First-principles data

Crystal, Space group, Functional, Average DOS within approximately ±0.4 eV of the Fermi level [states/eV per atom], Spin polarization P close to the Fermi level [%], max. atomic spin moment ms [μ_B]
Co₆Ru₃In₂MgC₃, #12, HSE06 hybrid DFT, 0.266, 3.49, 1.597